Calculated properties

Al2In3PSb4 [Cm], gallium replacing indium (site 2 of 3), 1-in-9 replacement by PBEsol -> energy of substitution -0.13 eV